{"formula": "HfTaNbWSi2", "sg": "Amm2", "xc": "SCAN+rVV10", "remark": "doubtful: it includes the strain energy of another functional's geometry", "energy relative to the Cm order [meV/atom]": 0.299}
{"formula": "Cr5W4", "sg": "P-3m1", "xc": "OFR2", "density of states within about 0.2 eV of the Fermi level [states/eV per atom]": 0.629}